Calculated properties

Al2S5Zn2 [P21] by a fit to the RPA's screening (on r²SCAN's bands) -> screening parameter μ 1.26 Å⁻¹
Cd3MgS4 [P-43m] by a fit to the RPA's screening (on r²SCAN's bands) -> screening parameter μ 1.22 Å⁻¹
K6ZnSe4 [P63mc] by a fit to the RPA's screening (on r²SCAN's bands) -> screening parameter μ 1.14 Å⁻¹
Cu3SSe2TaTe [Cm] by a fit to the RPA's screening (on r²SCAN's bands) -> screening parameter μ 1.27 Å⁻¹
hexagonal cadmium selenide by a fit to the RPA's screening (on r²SCAN's bands) -> screening parameter μ 1.17 Å⁻¹
Cd3Te2Se [Cc] by a fit to the RPA's screening (on r²SCAN's bands) -> screening parameter μ 1.14 Å⁻¹
lithiowodginite (LiO8Ta3) by a fit to the RPA's screening (on r²SCAN's bands) -> screening parameter μ 1.39 Å⁻¹
BaInAlSe4 [P4/nbm] by a fit to the RPA's screening (on r²SCAN's bands) -> screening parameter μ 1.16 Å⁻¹
Al2CS [I-42d] by a fit to the RPA's screening (on r²SCAN's bands) -> screening parameter μ 1.29 Å⁻¹
Li3Zn(CO3)(PO4) [P21] by a fit to the RPA's screening (on r²SCAN's bands) -> screening parameter μ 1.42 Å⁻¹
Cu3SSe3Ta [R3m] by a fit to the RPA's screening (on r²SCAN's bands) -> screening parameter μ 1.25 Å⁻¹
Rb2TiW3O12 [R-3m] by a fit to the RPA's screening (on r²SCAN's bands) -> screening parameter μ 1.27 Å⁻¹